Computed values

Crystal, Case, Theory, Remark, Quadrupole coupling C_Q of ¹⁷O [MHz], Field-gradient asymmetry η
InGaZnO4 in a low-density amorphous state at 5.53 g/cm³, "O atom (bonded to 2 In and 1 Ga at 1.82 to 2.18 Å), quenched, defect-free, sample ID 4", r²SCAN, such values missed their lab check; a learned potential made the glass, 3.99, 0.70